| crystal | case | theory | remark | result |
|---|---|---|---|---|
| Co(0001) with its terrace covered by 4.8 F per nm² | etch step *CoF + *F → CoF2(g) (the Co is an adatom, and takes F from the terrace), 0.84 nm² cell | RPBE//r²SCAN+rVV10 | not checked against measurements | activation energy referenced to the starting configuration of the path 0.36 eV; reverse barrier from the adsorbed products 0.38 eV |
| SiO₂ film on Si₃N₄ | Si atom (bonded to 4 N at 1.66 to 1.85 Å; 2.8 Å from the defect's centre; 4.5 Å into the amorphous Si3N4 from the other interface) at a Si dangling bond (backed by three N) with Sb in place of the Si (charge +1; spin moment 1 μB; 6.7 Å into the amorphous Si3N4 from the interface) in a stack | PBEsol ΔSCF on HSE06 geometries | atoms' shifts narrowly missed their lab check; one small model of the interface; the mean of any spin-split line; the frozen core made Si's shifts 12% too large in test molecules | Si 2p binding energy shift with respect to the same atom without the defect 0.22 eV |
| S-decorated O vacancy near the interface of amorphous La₂O₃ on amorphous SiO₂ | 1.8 Å into the amorphous La2O3 from interface 1 | r2SCAN | one site in one model; shallow levels aren't counted; the passivant doesn't stay bonded at the defect; the defect moves or rebonds away from this site; includes a wider rearrangement of the stack; a more oxidized form may be more stable; its depth differs with its charge | stable charge state at the a-La₂O₃ VBM 6 e; stable charge state with the Fermi level at the conduction band minimum of a-La₂O₃ 0.00 e |
| adsorbed N₂O on Mo(110) with preadsorbed Cl at 8.9 atoms/nm² | 1.12 nm² cell | rev-vdW-DF2 | the layer rearranges into a higher form than its reference, and a lower one may exist; an adsorbed state may be short-lived | net atoms-in-molecules (AIM) charge of the adsorbate -1.23 e; adsorption-induced work function shift Δφ 0.28 eV; wavenumber of the stiffest harmonic adsorbate mode 1378 cm-1 |
| Si₂Cl₆* on Mo₃Si(110) (Si-terminated) with 5.9 Br per nm² pre-adsorbed | 1.35 nm² cell | rev-vdW-DF2 | - | net atoms-in-molecules (AIM) charge of the adsorbate -0.02 e; adsorption-induced work function shift Δφ 0.01 eV; wavenumber of the stiffest harmonic adsorbate mode 583 cm-1 |
| α-CaF₂ | F self-interstitial neighboring O on the F site, in its lowest form at each charge | DD-r²SCAN | the spin is unsure; not checked against measurements | relaxation volume of the defect with charge 0 8.3 Å3; rate of change of formation energy with (001) in-plane biaxial tensile strain at charge 0 -70 meV/%; minimum ∂E_form/∂ε over orientations, uniaxial tension along [110] with lateral relaxation, charge state 0 -35 meV/%; strain derivative of the defect formation energy for uniaxial stress along [110] (tensile strain positive), charge state 0, maximum over defect orientations -4 meV/% |
| amorphous Ga-Zn oxide (Ga:Zn = 1:1) | O atom (bonded to 1 Ga and 2 Zn; 3.75 Å from the defect) at interstitial H (charge -1; as a hydroxyl; nearest metals Zn at 2.5 Å, Ga at 2.6 Å, Ga at 2.6 Å, Zn at 2.7 Å and Zn at 2.9 Å) | HSE06 on r²SCAN geometries | such values missed their lab check; a learned potential made the glass; metals trap two of the electrons | nuclear quadrupole coupling constant C_Q of ¹⁷O 6.04 MHz |
| clean anatase-TiO₂(101) | reaction MeOH → OMe* + H* (dissociative adsorption), 1.16 nm² cell | transition-state theory on RPBE//r²SCAN+rVV10 | r2SCAN+rVV10 missed its lab check on barriers | log10 of the pseudo-first-order rate constant (s⁻¹) for reaction of a free site with the gas at 1 Torr and 400 °C 0.3; base-10 logarithm of the forward reaction rate constant (s⁻¹) from the adsorbed complex at 100 °C 6.0; base-10 logarithm of the forward reaction rate constant (s⁻¹) from the adsorbed complex at 200 °C 7.4; base-10 logarithm of the forward reaction rate constant (s⁻¹) from the adsorbed complex at 300 °C 8.3; base-10 logarithm of the forward reaction rate constant (s⁻¹) from the adsorbed complex at 400 °C 9.0 |